amorphous phase of In-Ga-Zn-O with 1:3:6 cation stoichiometry, In atom (with a share of the trapped electrons; neighbours O at 2.07, 2.18, 2.27 and 2.44 Å; nearest metal Ga at 2.59 Å; 2.16 Å from the defect) at an O vacancy holding one H (charge -1; as H on metal; the missing O was bonded to 1 In, 1 Ga and 2 Zn; nearest metals Zn at 1.9 Å, Zn at 2.0 Å, Ga at 2.0 Å, In at 2.2 Å and Zn at 2.8 Å) by r²SCAN (remark: a learned potential made the glass; it may ionize in a larger cell; metals trap two of the electrons, and in HSE06 such forms are almost never as stable as charge +1) → gain ΔN_s in sphere-integrated s-state occupation, referenced to the same atom in the defect-free system 0.16